First-principles data

Task: estimate the rev-vdW-DF2 result for Tl substituting for In (site 1 of 2) in InSnSb (R3m) (1 in 8) (remark: doubtful: it includes the strain energy of another functional's geometry).
Answer: substitution energy -0.01 eV

Task: estimate the r2SCAN+D3(BJ) result for Se$_{S}$ (next to 1 Mo and 2 Re) in Mo2 Nb1 Re1 S8 (#25) (1 in 16) (remark: doubtful: the cells may differ in a second way, such as a distortion that only some of them made, so their differences needn't come from the stated change).
Answer: substitution energy 0.34 eV